DFT results

Calculations on tetragonal SrZrO3 with mBEEF yield a ΔEf of -3.61 eV per atom. Experimentally, SrZrO3 (Pnma) has a formation enthalpy of -3.6634 eV/atom (298 K). With PET-OMAD-S (machine-learned potential), we obtain for In4NPAs2 (P-4m2) a ΔEf of -0.04 eV per atom. With DFT-PBEsol, we obtain for Y3GaO (Pm-3m) a ΔEf of -1.51 eV per atom. With PET-OMat-S (machine-learned potential), we obtain for Sr6Bi3IBr2 (#12) a ΔEf of -1.34 eV per atom. With MACE-MPA-0 (machine-learned potential), we obtain for SrMg2Ti2O7 (#44) a ΔEf of -3.11 eV per atom. With DFT-PBEsol, we obtain for InAl6P4Sb3 (#8) a ΔEf of -0.29 eV per atom. With DFT-HSE06, we obtain for Sr2K2NiO2Se2 (#139) a ΔEf of -1.60 eV per atom. With r²SCAN+D3(BJ), we obtain for LaAlSb2S6 (#160) a ΔEf of -0.96 eV per atom. With DFT (LDA), we obtain for Ra2LuBiO6 (#225) a ΔEf of -2.77 eV per atom. Calculations on CaMgS2 (#63) with revTPSS yield a ΔEf of -1.81 eV per atom. With optB88-vdW, we obtain for Mg3Zr2TiN6 (#12) a ΔEf of -1.83 eV per atom. Calculations on NaSnAlF6 (#1) with AM05 (remark: doubtful: it includes the strain energy of another functional's geometry) yield a ΔEf of -2.84 eV per atom. Calculations on CdSnPAs (#9) with SevenNet-0 (machine-learned potential) yield a ΔEf of -0.13 eV per atom. With LAK, we obtain for GaInNAs (#31) (remark: doubtful: it includes the strain energy of another functional's geometry) a ΔEf of -0.29 eV per atom. Calculations on Y3NiAl5 (#189) with DFT-PBEsol yield a ΔEf of -0.58 eV per atom. With PET-OMAD-S (machine-learned potential), we obtain for YIn2BiSeS3 (Pm) a ΔEf of -0.88 eV per atom.